Task: estimate the r²SCAN result for In4Sc2Ag5Pd (No. 107).
Answer: density ρ 8.358 g/cm^3, nearest-neighbor distance averaged over all atoms 2.922 Å, a-axis lattice constant 5.091 Å, lattice parameter c 18.32 Å, avg. distance from Pd to its 8 NNs 2.929 Å and avg. distance from Ag to its 8 NNs 2.969 Å

Q: What does r²SCAN give for a (110) slab of Li2MgIn (No. 225) (11.7-Å-thick slab) (remark: doubtful)?
A: The density of states within about 0.2 eV of the Fermi energy is 0.338 states/eV per atom.

Q: What does GGA-PBEsol give for Rh2AlGaGe (No. 8)?
A: The density of states within about 0.4 eV of the Fermi energy is 0.453 states/eV per atom and the mixing energy relative to Rh2Ga2Ge and Rh2Al2Ge in the P-3m1 structure is -1.245 meV per atom.

Q: What does r²SCAN give for a (11-20) slab of Ir3Ni (No. 187) (4.0-Å-thick slab)?
A: The nearest-neighbor distance averaged over all atoms is 2.430 Å, the geometric slab thickness excluding atomic radii is 2.461 Å and the minimum interatomic distance is 2.322 Å.

Q: What does PET-OMat-S (machine-learned potential) give for TaRu2 (No. 141)?
A: The cell volume per atom is 15.3 Å^3/atom.

Q: What does LDA give for MnAu6CdAg (Cm)?
A: The net magnetic moment μ is 0.46 μ_B/atom.

Task: estimate the HSE result for a (110) slab of Nb5In (No. 123) (4.8-Å-thick slab).
Answer: theoretical VBM–CBM gap 0.00 eV

Q: What does GLLB-SC give for a neutral S vacancy (site 1 of 2) in Zn6S3Se2Te (No. 21) (24-atom simulation cell)?
A: The theoretical largest gap near EF is 2.704 eV and the theoretical energy gap between occupied and unoccupied states is 2.704 eV.

Q: What does HISS give for a (100) slab of Hf2NiSi2 (No. 127) (12.3-Å-thick slab)?
A: The work function φ is 3.64 eV.

Q: What does SOGGA11 give for Cd incorporated on the In sublattice in Cu5In (No. 189) (1/6 substitution) (remark: doubtful: it includes the strain energy of another functional's geometry)?
A: The substitution energy is 0.18 eV.

Q: What does SevenNet-l3i5 (machine-learned potential) give for Rh incorporated on the Cr sublattice (3-fold site) in Cr23C6 (No. 225) (1/23 substitution)?
A: The substitution energy is 0.85 eV.

Task: estimate the r²SCANh result for SnGe3O6 (No. 146) (remark: doubtful: it includes the strain energy of another functional's geometry).
Answer: mixing energy relative to Sn2O3 and Ge2O3 in the R-3 structure 67.64 meV per atom